{"formula": "β-Si3N4", "sg": "P63/m", "case": "Cr on Si's site, charge -2, spin 2, about Cs symmetry, nucleus: Si with 4 N at 1.66 to 1.75 Å, 3.01 Å from the atom with the most spin, mean of 2 alike", "xc": "r²SCAN on HSE06 geometries", "remark": "the isotropic part lacks core polarization", "A_iso(²⁹Si) [MHz]": -8.35, "²⁹Si anisotropic HFCC A_aniso (A∥ = A_iso + 2A_aniso) [MHz]": -0.58}
{"formula": "silicon (Si)", "case": "(Zn_Si + Zn_Si) complex, charge -1, spin 1/2, about C2h symmetry, nucleus: Si with 4 Si at 2.36 Å, 3.84 Å from the atom with the most spin, mean of 4 alike", "xc": "PBEsol on HSE06 geometries", "remark": "probably depends on the cell's size; the isotropic part lacks core polarization", "A_iso(²⁹Si) [MHz]": -3.56, "²⁹Si anisotropic HFCC A_aniso (A∥ = A_iso + 2A_aniso) [MHz]": -1.58}
{"formula": "disilicon dinitride oxide (Si₂N₂O)", "sg": "Cmc2₁, #36", "case": "P_Si, charge 0, spin 1/2, about C1 symmetry, nucleus: Si with 1 O at 1.63 Å and 3 N at 1.71 to 1.72 Å, 2.98 Å from the atom with the most spin", "xc": "r²SCAN on HSE06 geometries", "remark": "this charge is never the stable one; the isotropic part lacks core polarization", "A_iso(²⁹Si) [MHz]": 5.82, "²⁹Si anisotropic HFCC A_aniso (A∥ = A_iso + 2A_aniso) [MHz]": -1.61}
{"formula": "α-quartz silica", "sg": "P3₂21, #154", "case": "(Hᵢ + C_Si) complex, charge 0, spin 1/2, about C1 symmetry, nucleus: Si with 4 O at 1.61 to 1.65 Å, 2.66 Å from the atom with the most spin", "xc": "HSE06", "remark": "this charge is never the stable one; the isotropic part lacks core polarization", "A_iso(²⁹Si) [MHz]": -10.5, "²⁹Si anisotropic HFCC A_aniso (A∥ = A_iso + 2A_aniso) [MHz]": -1.72}
{"formula": "zinc-blende SiGe", "case": "Cu_Si, an ordered alloy, charge -2, spin 1/2, about Cs symmetry, nucleus: Si with 4 Ge at 2.39 to 2.41 Å, 5.96 Å from the atom with the most spin", "xc": "r²SCAN on HSE06 geometries", "remark": "the isotropic part lacks core polarization", "A_iso(²⁹Si) [MHz]": -11.6, "²⁹Si anisotropic HFCC A_aniso (A∥ = A_iso + 2A_aniso) [MHz]": -2.09}
{"formula": "4H-SiC", "sg": "P63mc", "case": "As on Si's site next to N on C's site, 4H polytype, charge +1, spin 1/2, on the hexagonal site of C and the quasi-cubic site of Si, about Cs symmetry, nucleus: Si with 4 C at 1.88 Å, 3.03 Å from the atom with the most spin", "xc": "DD-PBE0 on HSE06 geometries", "remark": "the isotropic part lacks core polarization", "A_iso(²⁹Si) [MHz]": -18.0, "²⁹Si anisotropic HFCC A_aniso (A∥ = A_iso + 2A_aniso) [MHz]": -1.84}
{"formula": "HfSiO4", "sg": "I41/amd", "case": "Al on Si's site, charge 0, spin 1/2, about Cs symmetry, nucleus: Si with 4 O at 1.62 to 1.63 Å, 3.29 Å from the atom with the most spin", "xc": "DD-PBE0 on HSE06 geometries", "remark": "a lower, rearranged state exists; the isotropic part lacks core polarization", "A_iso(²⁹Si) [MHz]": 1.47, "²⁹Si anisotropic HFCC A_aniso (A∥ = A_iso + 2A_aniso) [MHz]": -0.34}